First-principles data

compound	space group	system	functional	remark	result
HfNi5	Cmmm	+3% biaxial strain in the (100) plane	TASK	doubtful: the average over energy may be far from the value at the Fermi level itself, and can even change the other way	near-Fermi-level density of states (DOS, window half-width ≈ 0.2 eV) 0.932 states/eV per atom
Mg2In2IBr3Cl2	#69	-	DFT (PBEsol)	doubtful: the cell and its end members may not have kept one structure	ΔE_mix vs. P4/mmm MgInBr2Cl and P4/mmm MgInI2Cl 5.579 meV atom⁻¹